Computed values

- BaLa4Ti4O15 (space group P3c1): r2SCAN minimum Ti–O interatomic distance 1.83 Å, minimum La–O interatomic distance 2.44 Å, minimum Ba–O interatomic distance 2.68 Å